At the DFT-r2SCAN level, KRbReBr6 in F-43m (remark: not the ground state; doubtful: the cell and its end members may not have kept one structure) shows an excess enthalpy over a mechanical mixture of Fm-3m Rb2ReBr6 and Fm-3m K2ReBr6 of 0.516 meV/atom.